Calculations on BaHfAsBi (R3m) with GGA-PBE yield a volumetric mass density of 8.176 g/cm3, an average nearest-neighbour interatomic distance of 2.971 Å, an a-axis lattice constant of 4.228 Å, a length of lattice vector c of 23.61 Å and an average distance from the As site to its 3 nearest neighbors of 2.777 Å.
With GGA-PBEsol, we obtain for Ba3HfZr2O9 (P4/mmm) (at 3 GPa) a CBM effective mass of 0.47 m0.
With r²SCAN, we obtain for orthorhombic As2Ga2InSb (Imm2) (biaxially strained by -2% in the (001) plane) a total energy per atom referenced to zero strain of 6.583 meV atom⁻¹ and an average of the two in-plane principal stresses (tension taken as positive) of -2.038 GPa.
With PBE+U, we obtain for a sheet of VBr3 a net magnetization of 0.5 Bohr magnetons per atom.
With GGA-PBEsol, we obtain for tetragonal FeNi6Pt (P4/mmm) a lowest optical phonon frequency at Γ (imaginary shown as negative) of 122.4 cm-1.
Calculations on orthorhombic Ge3Si7W5 (Fmm2) with MACE-MPA-0 (machine-learned potential) yield a formation energy per atom of -0.2 eV atom⁻¹.
Calculations on monoclinic CrOPdSe (Pm) (+3% strain applied along the [100] axis) with SCAN yield an electronic density of states near the Fermi level (within about 0.4 eV) of 0.463 states/eV per atom and a largest on-site spin moment of 2.706 μB.
With rev-vdW-DF2, we obtain for trigonal BrISr (P3m1) a c33 of 14.71 GPa and a c44 of 5.28 GPa.
With GGA-PBE, we obtain for rhombohedral C5Nb4Ta (R-3m) (+4.5% biaxial strain in (0001), no Poisson relaxation) an average nearest-neighbour interatomic distance of 2.302 Å, a minimum distance from C to its nearest neighbors of 2.296 Å and a longest C bond length in the first coordination shell of 2.327 Å.
With GGA-PBEsol, we obtain for Ca2AsBr (P-6m2) a computed bandgap energy of 1.2 eV.
With PBE+U, we obtain for monoclinic Co3Cs2F12Ti (C2/m) a cell volume per atom of 17 A^3/atom.
Calculations on an isolated sheet of ReSeTe with r²SCAN yield an electronic density of states near the Fermi level (within about 0.2 eV) of 0.672 states/eV per atom.